First-principles data

Q: What does PET-OMAD-S (machine-learned potential) give for intermetallic PdCu7 in Pmm2, No. 25?
A: The volume is 12 Å³ per atom.

Task: estimate the WC result for Hg2SSe in P3m1, No. 156.
Answer: volume 28 Å³ per atom

Task: estimate the PET-OMat-S (machine-learned potential) result for the cadmium zinc telluride CdZnTe2 in P3m1, No. 156.
Answer: volume 33 Å³ per atom

Task: estimate the PBE result for the zirconium titanium oxide ZrTi3O8 in Cm, No. 8.
Answer: volume 13 Å³ per atom